Computed values

Compound, Case, Theory, Remark, Result
(101)-oriented α-cristobalite SiO₂ with a single-silanol surface concentration of 4.9 × 10¹⁴ cm⁻², "Zr atom (in Cl2HOZr; bonded to O and 2 Cl, and to 2 O of the surface) of the adsorbed product of the step O-ZrCl3* + H2O → O-ZrCl2(OH)* + HCl (earlier: ZrCl4 binds at O-H and loses Cl as HCl), at a coverage of 0.61/nm²", r²SCAN ΔSCF on r²SCAN+rVV10 geometries, not checked against measurements; the product may have lower forms; less sure for a transition metal in a compound, ΔBE(Zr 3d5/2) vs. gas-phase ZrCl₄ (reference Zr bonded to 4 Cl) -1.41 eV; Zr 3d5/2 initial-state shift vs. Zr bound to 4 Cl in ZrCl₄(g) -1.07 eV; core-hole screening part of the Zr 3d5/2 CLS relative to Zr coordinated to 4 Cl in an isolated ZrCl₄ molecule -0.34 eV
the reaction CCN* → CN* + C* on Si-terminated TaSi2(10-12), -, harmonic transition-state theory on r²SCAN+rVV10//rev-vdW-DF2, the same calculation in rev-vdW-DF2 missed its lab check on barriers; the surface itself rearranges, "200 °C forward rate constant, log10(k/s⁻¹) -2.9; 300 °C forward rate constant, log10(k/s⁻¹) -0.1; 400 °C forward rate constant, log10(k/s⁻¹) 1.8; common logarithm of the rate constant of the back reaction in s⁻¹ per site, at 300 °C and unit coverages 6.3"
InGaZnO₄ (amorphous), "11 non-hydroxyl O atoms (those within 4 Å of the defect) at interstitial H (charge +1; as a hydroxyl; nearest metals Zn at 2.4 Å, Zn at 2.5 Å, Zn at 2.5 Å, In at 2.7 Å and Ga at 2.9 Å)", DFT (r2SCAN), "not checked against measurements; a learned potential made the glass; without the cell's charged background, about 0.2 eV higher per unit of positive charge", mean initial-state ΔEB(O 1s) relative to the same atoms with no defect 0.13 eV
Ru(0001)-(2×2) with 0.25 ML of O in hcp sites, "O atom (bonded to C and Hf; one of 2 alike) of intact adsorbed Hf(OMe)4, at a coverage of 0.99/nm²", RPBE ΔSCF on r²SCAN+rVV10 geometries, "its lab check passed, but had no case like this", "O 1s binding energy (referenced to the Fermi level, calibrated to one measured line) 531.08 eV"
Si in place of Hf at the 180° domain wall on (100) in polar orthorhombic (Pca21) HfO2, "with the tetragonal pattern kept and the polar layers in register, charge 0, defect at (0.5, 0, 0.5) of the non-polar parent's cell, one defect per 51 Å² of wall, wall moving with oxygen staying in its cation tetrahedron", PBEsol on r²SCAN+rVV10 geometries, not checked against measurements; the wall slides freely from some places; the fixed cell favours places midway through a step; depends on the cell's width; a well on the path isn't counted, "highest overall energy barrier for domain-wall motion past the defect in the easier direction 1.390 eV; overall activation energy for the domain wall to cross the defect, harder direction 1.392 eV"
F-terminated m-HfO₂(-111) (18.3 F nm⁻²), "reaction Hf* + NH3(g) → Hf(NH3)* at a top Hf atom (originally bonded to already come out onto the surface, 6.3 Å from its site, and has 6 F), 1.31 nm² cell of a rebuilt version of the surface", r²SCAN+rVV10, "not checked against measurements; the surface has many rebuilt forms, and lower ones may exist; the surface is metastable, as it has a lower form", reaction energy ΔE for taking up the ligand -1.63 eV
In-Ga-O in the amorphous phase (In:Ga at. ratio 1:5), "O atom (bonded to 3 Ga at 1.81 to 2.07 Å), no defects, quench #1", r²SCAN with semicore states, such values missed their lab check; a learned potential made the glass, NQCC C_Q for ¹⁷O 6.28 MHz
Pt adatom on free-standing graphene with a 21.8° tilt grain boundary of pentagon-heptagon pairs, -, r²SCAN+rVV10, this method missed its lab check, "depth of the deepest binding site below the free-atom energy (positive if bound) 2.22 eV; transition-state energy relative to the isolated atom, for passage through the sheet 2.77 eV; energy of the Pt atom at its global minimum site, bulk Pt as reference 3.89 eV; saddle-point energy for Pt permeation through the sheet, relative to bulk Pt 8.88 eV; energy of the lowest-energy site referenced to the adatom on the pristine sheet -0.47 eV; saddle-point energy for permeation through the sheet, relative to an adatom on the pristine sheet 4.52 eV"
Σ57 (445)[1-10] symmetric tilt grain boundary in fcc Ir, -, DFT (r2SCAN), -, distance from the centre of the largest interstitial void to the nearest atomic nucleus 2.22 angstrom
the Ti vacancy on Si/Ti-terminated FeB-type TiSi(001), "ideal cut, lowest-energy termination", RPBE, not checked against measurements; uses lower magnetic states in which it wasn't relaxed; this ideal face wouldn't be stable in equilibrium, ΔEf^eff vs. stoichiometric bulk at 300 °C 0.78 eV
Si, "nickel-boron pair (Niᵢ–B_Si), lowest formation energy configuration for each q", hybrid DFT (HSE06), -, "relaxation volume ΔV_rel of the 0 charge state -12.1 Å³; lower bound over defect orientations of the formation energy change per unit tensile biaxial strain in the (001) plane, defect charge 0 68 meV/%; upper bound over defect orientations of the formation energy change per unit tensile biaxial strain in the (001) plane, defect charge 0 106 meV/%; rate of change of the formation energy with uniaxial-stress tensile strain along [110], q = 0, lowest value over orientations 23 meV/%; dE_f/dε for uniaxial stress ∥ [110] (ε > 0 in tension, q = 0, max. over orientations) 56 meV/%"
isolated neutral Fe–Y diatomic system, "lowest-energy state found, with respect to the isolated atoms", scalar-relativistic LDA, not checked against measurements, two-body interaction energy at 1.2 Å separation 29.79 eV; two-body interaction energy at 1.3 Å separation 15.04 eV; two-body interaction energy at 1.4 Å separation 6.150 eV; two-body interaction energy at 1.5 Å separation 1.009 eV; two-body interaction energy at 1.6 Å separation -1.756 eV; two-body interaction energy at 1.8 Å separation -3.720 eV